Calculated properties

Compound	Case	Theory	Remark	Result
freestanding (001)-oriented ZrO2 thin film 2 cation layers thick, cut from the ferroelectric orthorhombic Pca2_1 phase	c-axis polarization, 27 Å² cell, 2 H2O added to each surface, 1 H⁺ relocated from the positively poled to the negatively poled surface	r2SCAN+rVV10	not checked against measurements	specific surface energy (mean of both faces, relative to the crystal and free H2O at 0 K) -0.2 J m⁻²; ΔE vs. bulk m-phase (P21/c) and free H2O at 0 K -118.4 meV per cation; energy of the parent bulk crystal relative to the bulk monoclinic (P21/c) phase 34.8 meV per cation
antipolar Pbca HfO2 (001) slab in vacuum (6 cation layers)	HF adsorbed on both surfaces at 2 per 52 Å² each, indexed to lattice parameters 10.0, 5.2 and 5.0 Å	one-shot HSE06 on r2SCAN+rVV10 orbitals and geometries	not checked against measurements	specific surface energy (mean of both faces, relative to the crystal and free HF at 0 K) 0.3 J m⁻²; ΔE vs. bulk m-phase (P21/c) and free HF at 0 K 134.2 meV per cation; energy of the parent bulk crystal relative to the bulk monoclinic (P21/c) phase 56.9 meV per cation; ΔE_ads per HF vs. the bare slab (exothermic if negative) -2.384 eV
m-Hf0.5Zr0.5O2 (001) slab in vacuum (P21/c, 8 cation layers)	alternating planes of hafnium and zirconium, lateral lattice allowed to relax, areas as originally cut, pristine surfaces	r2SCAN on r2SCAN+rVV10 geometries	not checked against measurements	specific surface energy (mean of both faces) 1.5 J m⁻²; energy measured from that of the bulk P21/c monoclinic structure 318.9 meV per cation; energy of the parent bulk crystal relative to the bulk monoclinic (P21/c) phase 0.3 meV per cation; absolute electrostatic potential energy difference between the vacuum regions on either side of the slab 0.18 eV